DFT results

formula; symmetry; functional; magnetization M [μ_B/atom]
Ba15CuW7ReO40; Cm; HSE06; 0.0
Ni₃Ga₂Al; P3̄m1; r²SCAN; 0.0
copper diphosphide (CuP₂); P2₁/c; r2SCAN+rVV10; 0.0
Mg₄TeSe₃; R3̄m; r²SCAN; 0.0
nitinol (TiNi); Imma; r²SCAN; 0.0
AlAsS₄; P2₁/c; HSE06+D3; 0.0
MgZnBe2Te4; I-4; r2SCAN+rVV10; 0.0
Ti₂MoB₄C; R3m; r²SCAN; 0.0
Cs₂GaAlSe₄; C2; r²SCAN; 0.0
Hf(BH₄)₂F₂; Fmm2; r2SCAN+rVV10; 0.0
palladium disulfide (PdS₂); C2/c; r2SCAN+rVV10; 0.0
Pt3RhSe4I2F2; P1; rev-vdW-DF2; 0.0